crystal	case	functional	remark	migration barrier over 10 Å from the lowest-energy site [eV]
interstitial Zn atom in porous organosilicate glass (SiCOH) with two methyls per three Si atoms	q = 0 e, averaged over the simulation cells	HSE06 on r2SCAN geometries	not checked against measurements; the glass is a bond-switching model	0.04
an extra Ge atom in amorphous Al2O3	charge +2, mean over cells	HSE06 on r2SCAN geometries	not checked against measurements; a learned potential made the glass; a lower path may be missing; a saddle is unconfirmed	3.59
excess Cd atom dissolved in fluorosilicate glass (SiOF) at 7% F	q = 0 e, averaged over the simulation cells	DD-PBE0 on r2SCAN geometries	not checked against measurements; the glass is a bond-switching model	1.61
Al_i in amorphous Y2O3	q = +3 e, averaged over the simulation cells	PBEsol on r2SCAN geometries	not checked against measurements; a learned potential made the glass; may be too low, as a lower state was found	3.56
single Na interstitial in H-free a-SiOC containing 9% C	q = +1 e, averaged over the simulation cells	DD-PBE0 on r2SCAN geometries	not checked against measurements; the glass is a bond-switching model	0.59
interstitial Mo atom in phosphosilicate glass with P/Si ratio 1/8	q = 0 e, averaged over the simulation cells	HSE06 on r2SCAN geometries	not checked against measurements; the glass is a bond-switching model; a lower path may be missing; an electronic state is unsure; a saddle is unconfirmed	3.67
Co_i in amorphous HfSiO4	q = +2 e, averaged over the simulation cells	r2SCAN	not checked against measurements; a learned potential made the glass	1.72
an extra Ru atom in amorphous Hf2Si2O5N2	charge 0, mean over cells	r2SCAN+rVV10 on r2SCAN geometries	not checked against measurements; a learned potential made the glass; an electronic state is unsure	2.66
an extra Zn atom in amorphous SiO2 of ordinary density, built by bond switching	charge 0, mean over cells	PBEsol on r2SCAN geometries	not checked against measurements; the glass is a bond-switching model	0.81
Ru_i in amorphous AlN	q = +1 e, averaged over the simulation cells	HSE06 on r2SCAN geometries	not checked against measurements; a learned potential made the glass	3.15
an extra Cs atom in amorphous Al2O3	charge +1, mean over cells	PBEsol on r2SCAN geometries	not checked against measurements; a learned potential made the glass; a lower path may be missing	5.63
Mg_i in amorphous InGaZnO4	q = +2 e, averaged over the simulation cells	HSE06 on r2SCAN geometries	not checked against measurements; a learned potential made the glass	2.36
interstitial Al atom in low-density a-SiO2	q = 0 e, averaged over the simulation cells	r2SCAN	not checked against measurements; the glass is a bond-switching model	2.33
an extra Na atom in amorphous MgSiO3	charge +1, mean over cells	r2SCAN	not checked against measurements; a learned potential made the glass	2.25
an extra Mg atom in organosilicate glass (SiCOH) with one methyl group to three Si	charge +2, mean over cells	DD-PBE0 on r2SCAN geometries	not checked against measurements; the glass is a bond-switching model	1.74
one additional Cu atom in an sp²-bonded amorphous BN network	q = +1 e, averaged over the simulation cells	r2SCAN	not checked against measurements; the glass is a bond-switching model; the guest binds to a flaw of the glass in some cells; may be too low, as a lower state was found	1.97
vanadium interstitial in amorphous SiO2	q = +1 e, averaged over the simulation cells	HSE06 on r2SCAN geometries	the same calculation in r2SCAN missed its lab check; a learned potential made the glass	0.76
one excess In atom in hydrogenated a-SiN at 20 at.% H	q = +1 e, averaged over the simulation cells	HSE06 on r2SCAN geometries	not checked against measurements; the glass is a bond-switching model; the guest binds to a flaw of the glass in some cells	2.35
La interstitial in amorphous SiOCN with an H content of 11%	q = +1 e, averaged over the simulation cells	r2SCAN+rVV10 on r2SCAN geometries	not checked against measurements; the glass is a bond-switching model; a lower path may be missing	3.81
interstitial lithium impurity in amorphous hydrogenated carbon (a-C:H, 36% H)	q = +1 e, averaged over the simulation cells	r2SCAN+rVV10 on r2SCAN geometries	not checked against measurements; the glass is a bond-switching model	1.03
Ca_i in amorphous AlN	q = +2 e, averaged over the simulation cells	PBEsol on r2SCAN geometries	not checked against measurements; a learned potential made the glass; a lower path may be missing	3.40
Al_i in amorphous LaAlO3	q = +1 e, averaged over the simulation cells	HSE06 on r2SCAN geometries	not checked against measurements; a learned potential made the glass; a saddle is unconfirmed	3.30
extra Bi atom in organosilicate glass (SiCOH), CH2 bridge fraction 25%	q = 0 e, averaged over the simulation cells	r2SCAN+rVV10 on r2SCAN geometries	not checked against measurements; the glass is a bond-switching model; charge or spin leaves the guest in some cells; a saddle is unconfirmed	1.68
an extra Mo atom in amorphous HfAl2O5	charge 0, mean over cells	PBEsol on r2SCAN geometries	not checked against measurements; a learned potential made the glass; a saddle is unconfirmed; a lower path may be missing	3.25
an extra Ru atom in amorphous Zn2SiO4	charge +2, mean over cells	HSE06 on r2SCAN geometries	not checked against measurements; a learned potential made the glass; a lower path may be missing	3.10
Pb_i in amorphous InGaZnO4	q = +2 e, averaged over the simulation cells	r2SCAN+rVV10 on r2SCAN geometries	not checked against measurements; a learned potential made the glass; a lower path may be missing	2.90
single Zn impurity atom in densified SiO2 glass	q = 0 e, averaged over the simulation cells	r2SCAN+rVV10 on r2SCAN geometries	not checked against measurements; the glass is a bond-switching model	1.70
an extra Mo atom in amorphous SiBCN with 8% H	charge 0, mean over cells	HSE06 on r2SCAN geometries	not checked against measurements; the glass is a bond-switching model; an electronic state is unsure; the guest binds to a flaw of the glass in some cells; a lower path may be missing	4.87
Rh_i in amorphous SiO2	q = +1 e, averaged over the simulation cells	HSE06 on r2SCAN geometries	the same calculation in r2SCAN missed its lab check; a learned potential made the glass	0.56
an extra Ni atom in amorphous Si3N4	charge 0, mean over cells	r2SCAN+rVV10 on r2SCAN geometries	not checked against measurements; a learned potential made the glass; charge or spin leaves the guest in some cells; the guest binds to a flaw of the glass in some cells	2.51
an extra Na atom in amorphous TiSi2O6	charge +1, mean over cells	r2SCAN+rVV10 on r2SCAN geometries	not checked against measurements; a learned potential made the glass	0.61
Cu_i in amorphous Na2Si2O5	q = 0 e, averaged over the simulation cells	PBEsol on r2SCAN geometries	not checked against measurements; a learned potential made the glass; a lower path may be missing; charge or spin leaves the guest in some cells	1.17